HfNb₂C₂ (space group Immm, orthorhombic) was studied in DFT (r2SCAN), where its electron-phonon mass enhancement parameter λ equals 0.283 and its electronic mean free path at T = 300 K equals 10.57 nm.
Within hybrid DFT (HSE06), Mg₂Zn₃SSe₄ (space group R3m, rhombohedral) ((101̄0) in-plane biaxial strain of +1.6%, no out-of-plane cell relaxation) is found to have a mean nearest-neighbour distance of 2.482 Å, a shortest Zn–neighbor distance in the first coordination shell of 2.374 Å and a maximum first-shell Zn–neighbour separation r_max of 2.511 Å.
W₂AgRh (space group Pmm2, orthorhombic) (at the lattice parameters of W₂IrRh) was studied in DFT (r2SCAN), where its electron-phonon mass enhancement parameter λ equals 0.502 and its electronic mean free path at T = 300 K equals 5.209 nm.
Al₃P₂As (space group I4̄m2, tetragonal) (+1% (001) biaxial strain) was studied in DFT-LDA, where its mean atomic volume equals 21.1 Å³/atom.
Within DFT (r2SCAN), pyrite-type GeN₂ (+0.5% (001) biaxial strain) is found to have a lowest optical-branch frequency at the BZ center (negative for an imaginary mode) of 223.8 cm⁻¹, an average high-frequency dielectric constant of 6.769 and a static refractive index n(0) averaged over directions of 2.602.
Within DFT (PBEsol), ScZrW₄ (space group F4̄3m, cubic) (-0.75% (111) biaxial strain) is found to have a mean atomic volume of 17.9 Å³/atom.
Na₂NiZnO₄ (space group P2/m, monoclinic) (+2.4% [100] uniaxial strain) was studied in PET-MAD-S 1.6 (machine-learned potential) (remark: without LO-TO splitting), where its highest-frequency Γ mode without LO–TO splitting equals 571 cm⁻¹.
Within hybrid DFT (HSE06), CdPtSn2O6 (space group Cmmm) (+0.75% uniaxial strain along [001]) is found to have a mean atomic volume of 12.5 Å³/atom.
Within DFT (PBEsol), Ba₃Zr₂PbO₉ (space group P3̄m1, trigonal) is found to have a Voigt–Reuss–Hill shear modulus of 84.26 GPa, a modulus of elasticity (Hill average) of 212.7 GPa, a c11 of 258.1 GPa, a c12 of 90.61 GPa and a c13 of 98.17 GPa.
WH (space group P6₃/mmc, hexagonal) (-4.5% (0001) biaxial strain) was studied in HISS+SOC, where its mean atomic volume equals 8.1 Å³/atom.
MgTiCuZn (space group F4̄3m, cubic) was studied in DFT (PBEsol), where its Debye temperature (elastic) equals 426.6 K.
CuNiGe3O8 (space group Cm) (-2.25% biaxial strain in the (100) plane) was studied in PET-OMat-S (machine-learned potential), where its lowest optical-branch frequency at the BZ center (negative for an imaginary mode) equals 138.6 cm⁻¹.